First-principles data

beta-trisilicon tetranitride, Cd-on-Si substitution (Cd_{Si}), defects of charge -2 at 1 × 10²⁰ cm⁻³, no scattering by free electrons or holes by r²SCAN + T-matrix and Boltzmann transport (remark: this method missed its lab check on dopants that give free carriers; the defect's scattering is probably a little low; this method makes the pure crystal's conductivity far too high) => average defect scattering rate of 2 THz phonons from the force-constant difference alone 2.8 ns⁻¹, average defect scattering rate of 3 THz phonons from the force-constant difference alone 45 ns⁻¹, average defect scattering rate of 4 THz phonons from the force-constant difference alone 130 ns⁻¹, average defect scattering rate of 6 THz phonons from the force-constant difference alone 300 ns⁻¹, average defect scattering rate of 8 THz phonons from the force-constant difference alone 200 ns⁻¹, average defect scattering rate of 12 THz phonons from the force-constant difference alone 150 ns⁻¹
GaN (gallium mononitride), As at an interstitial site (As_{i}), defects of charge +3 at 1 × 10²⁰ cm⁻³, no scattering by free electrons or holes by HSE06 (partly with r²SCAN force constants) + T-matrix and Boltzmann transport (remark: the same calculation in r2SCAN missed its lab check on dopants that give free carriers; the defect's scattering is probably a little low) => average defect scattering rate of 1 THz phonons from the force-constant difference alone 0.13 ns⁻¹, average defect scattering rate of 1.5 THz phonons from the force-constant difference alone 0.92 ns⁻¹, average defect scattering rate of 2 THz phonons from the force-constant difference alone 5.2 ns⁻¹, average defect scattering rate of 3 THz phonons from the force-constant difference alone 72 ns⁻¹, average defect scattering rate of 4 THz phonons from the force-constant difference alone 160 ns⁻¹, average defect scattering rate of 6 THz phonons from the force-constant difference alone 160 ns⁻¹
monoclinic zirconium(IV) oxide in P21/c, Sn-on-Zr substitution (Sn_{Zr}), defect conc. 1E20/cm³, charge 0 by HSE06 (partly with r²SCAN force constants) + T-matrix and Boltzmann transport (remark: the same calculation in r2SCAN missed its lab check; the host's anharmonic force constants fit less well than usual) => average defect scattering rate of 1.5 THz phonons from the force-constant difference alone 2.2 ns⁻¹, average defect scattering rate of 2 THz phonons from the force-constant difference alone 9.4 ns⁻¹, average defect scattering rate of 3 THz phonons from the force-constant difference alone 64 ns⁻¹, average defect scattering rate of 6 THz phonons from the force-constant difference alone 25 ns⁻¹
AlSb (aluminium antimonide), Ta-on-Al substitution (Ta_{Al}), defect conc. 1E20/cm³, zero charge, 2 unpaired e⁻ by PBEsol (partly with r²SCAN force constants) + T-matrix and Boltzmann transport (remark: the same calculation in r2SCAN missed its lab check; leaves out scattering by the defect's spin or reorientation) => average defect scattering rate of 0.5 THz phonons from the force-constant difference alone 0.090 ns⁻¹, average defect scattering rate of 1 THz phonons from the force-constant difference alone 2.4 ns⁻¹, average defect scattering rate of 1.5 THz phonons from the force-constant difference alone 39 ns⁻¹, average defect scattering rate of 2 THz phonons from the force-constant difference alone 44 ns⁻¹, average defect scattering rate of 3 THz phonons from the force-constant difference alone 11 ns⁻¹
β-Ga2O3 in C2/m, Si on O's site, threefold (two tetrahedral Ga neighbors) O site, neutral, Si relaxed off the site, 1e20 defects/cm³ by HSE06 (partly with r²SCAN force constants) + T-matrix and Boltzmann transport (remark: the same calculation in r2SCAN missed its lab check) => average defect scattering rate of 1.5 THz phonons from the force-constant difference alone 3.0 ns⁻¹, average defect scattering rate of 2 THz phonons from the force-constant difference alone 15 ns⁻¹, average defect scattering rate of 3 THz phonons from the force-constant difference alone 130 ns⁻¹, average defect scattering rate of 4 THz phonons from the force-constant difference alone 130 ns⁻¹, average defect scattering rate of 6 THz phonons from the force-constant difference alone 130 ns⁻¹
bixbyite In2O3 in Ia-3, Mn on In's site, C2-symmetric In site, charge +1, 3 unpaired electrons, no free-carrier scattering, 1e20 defects/cm³ by PBEsol (partly with r²SCAN force constants) + T-matrix and Boltzmann transport (remark: the same calculation in r2SCAN missed its lab check on dopants that give free carriers; the defect's scattering is probably a little low; leaves out scattering by the defect's spin or reorientation) => average defect scattering rate of 0.5 THz phonons from the force-constant difference alone 0.014 ns⁻¹, average defect scattering rate of 1 THz phonons from the force-constant difference alone 0.24 ns⁻¹, average defect scattering rate of 1.5 THz phonons from the force-constant difference alone 1.3 ns⁻¹, average defect scattering rate of 2 THz phonons from the force-constant difference alone 5.1 ns⁻¹, average defect scattering rate of 3 THz phonons from the force-constant difference alone 38 ns⁻¹, average defect scattering rate of 4 THz phonons from the force-constant difference alone 39 ns⁻¹
rutile germanium(IV) oxide in P42/mnm, H at an interstitial site (H_{i}), defects of charge +1 at 1 × 10²⁰ cm⁻³, no scattering by free electrons or holes by PBEsol (partly with r²SCAN force constants) + T-matrix and Boltzmann transport (remark: the same calculation in r2SCAN missed its lab check on dopants that give free carriers; the defect's scattering is probably a little low) => average defect scattering rate of 1.5 THz phonons from the force-constant difference alone 0.17 ns⁻¹, average defect scattering rate of 2 THz phonons from the force-constant difference alone 0.47 ns⁻¹, average defect scattering rate of 3 THz phonons from the force-constant difference alone 2.4 ns⁻¹, average defect scattering rate of 4 THz phonons from the force-constant difference alone 11 ns⁻¹, average defect scattering rate of 6 THz phonons from the force-constant difference alone 31 ns⁻¹, average defect scattering rate of 8 THz phonons from the force-constant difference alone 30 ns⁻¹
C (carbon) in Fd-3m, F at an interstitial site (F_{i}), defects of charge -1 at 1 × 10²⁰ cm⁻³, no scattering by free electrons or holes by HSE06 (partly with r²SCAN force constants) + T-matrix and Boltzmann transport (remark: the same calculation in r2SCAN missed its lab check on dopants that give free carriers; from a small supercell, whose images affect the defect strongly; rough, as an atom is too loosely held to be harmonic) => average defect scattering rate of 4 THz phonons from the force-constant difference alone 0.92 ns⁻¹, average defect scattering rate of 6 THz phonons from the force-constant difference alone 27 ns⁻¹, average defect scattering rate of 8 THz phonons from the force-constant difference alone 150 ns⁻¹, average defect scattering rate of 12 THz phonons from the force-constant difference alone 60 ns⁻¹, average defect scattering rate of 16 THz phonons from the force-constant difference alone 89 ns⁻¹, average defect scattering rate of 24 THz phonons from the force-constant difference alone 110 ns⁻¹
Ge (germanium), substitutional Te dopant (Te_{Ge}), q = +1, 1 unpaired spin, defect density 1e20 cm⁻³, without phonon-carrier scattering by HSE06 (partly with r²SCAN force constants) + T-matrix and Boltzmann transport (remark: the same calculation in r2SCAN missed its lab check on dopants that give free carriers; leaves out scattering by the defect's spin or reorientation; from a small supercell, whose images affect the defect strongly) => average defect scattering rate of 0.5 THz phonons from the force-constant difference alone 0.055 ns⁻¹, average defect scattering rate of 1 THz phonons from the force-constant difference alone 1.0 ns⁻¹, average defect scattering rate of 1.5 THz phonons from the force-constant difference alone 9.1 ns⁻¹, average defect scattering rate of 2 THz phonons from the force-constant difference alone 55 ns⁻¹, average defect scattering rate of 3 THz phonons from the force-constant difference alone 28 ns⁻¹, average defect scattering rate of 4 THz phonons from the force-constant difference alone 12 ns⁻¹
AlN (aluminium nitride), Ti-on-Al substitution (Ti_{Al}), 1 × 10^20 defects per cm^3, each with charge -1 and 2 unpaired electrons, no phonon scattering by free carriers by PBEsol (partly with r²SCAN force constants) + T-matrix and Boltzmann transport (remark: the same calculation in r2SCAN missed its lab check on dopants that give free carriers; the defect's scattering is probably a little low; leaves out scattering by the defect's spin or reorientation) => average defect scattering rate of 2 THz phonons from the force-constant difference alone 0.80 ns⁻¹, average defect scattering rate of 3 THz phonons from the force-constant difference alone 5.2 ns⁻¹, average defect scattering rate of 4 THz phonons from the force-constant difference alone 27 ns⁻¹, average defect scattering rate of 6 THz phonons from the force-constant difference alone 130 ns⁻¹, average defect scattering rate of 8 THz phonons from the force-constant difference alone 97 ns⁻¹, average defect scattering rate of 12 THz phonons from the force-constant difference alone 81 ns⁻¹
alpha-Al2O3 in R-3c, Zr on Al's site, neutral, 1 unpaired electron, 1e20 defects/cm³ by r²SCAN + T-matrix and Boltzmann transport (remark: this method missed its lab check; leaves out scattering by the defect's spin or reorientation) => average defect scattering rate of 2 THz phonons from the force-constant difference alone 1.4 ns⁻¹, average defect scattering rate of 3 THz phonons from the force-constant difference alone 8.2 ns⁻¹, average defect scattering rate of 4 THz phonons from the force-constant difference alone 32 ns⁻¹, average defect scattering rate of 6 THz phonons from the force-constant difference alone 180 ns⁻¹, average defect scattering rate of 8 THz phonons from the force-constant difference alone 140 ns⁻¹, average defect scattering rate of 12 THz phonons from the force-constant difference alone 140 ns⁻¹